First-principles data

crystal, symmetry, case, method, result
RhIrGa2, Fm-3m, (110) surface, "PET-MAD, on a structure that it relaxed and DFT didn't", "MLIP adsorption energy E_ads of C at the MLIP-relaxed geometry 2.72 eV; CH3 adsorption energy from relaxation with a machine-learned potential 0.22 eV; ΔE_C* − ΔE_CH3* (ML potential, structure optimized with the same potential) 2.50 eV"
HfO2 with an O vacancy on a threefold site next to Ti and Sc (Δμ(O) = −2.6 eV), -, -, "r2SCAN (Freysoldt)", relaxation energy for the first trapped electron 0.996 eV; optical detrapping energy of the first captured electron 2.61 eV; E_bind 1.36 eV
rhombohedral Li2ThTe3, R-3, -, r2SCAN+rVV10, atomic volume 29.3 Å3/atom
monoclinic Ra5Sc4O11, Cc, -, r²SCAN, enthalpy of formation -3.23 eV atom⁻¹
monoclinic KSrBi2O6, P2_1/m, -, r²SCAN, density 7.07 g/cm³; energy above the lowest-energy combination of other phases 5 meV per atom; energy of cohesion 4.08 eV atom⁻¹; total DOS at the Fermi energy 0.08 per eV per atom
hexagonal BaBr2, P-62m, -, "r2SCAN+U, at the ground state's structure", estimated depth of the Eu²⁺ 5d level below the conduction band minimum 0.69 eV
trigonal Ba2AuI2, P-3m1, -, vdW-DF-cx, density 5.46 g/cm³; total DOS at the Fermi energy 0.651 per eV per atom
monoclinic Nb2TcRhAs2, P2_1/m, (10-1)-oriented surface, PET-MAD, machine learning force field (MLFF) energy of nondissociative N2 adsorption at MLFF-relaxed geometries -0.95 eV